| Crystal | Symmetry | Functional | Remark | Energy of mixing from Ba2CaSnSe4 and Ba2CaSnS4 in the P2/m structure [meV/atom] |
|---|---|---|---|---|
| Ba2CaSnSe2S2 | P2/m | WC | doubtful: it includes the strain energy of another functional's geometry | 16.61 |
| Ba2CaSnSeS3 | Pm, #6 | PET-MAD-S 1.6 (machine-learned potential) | doubtful: the cell and its end members may not have kept one structure | 5.678 |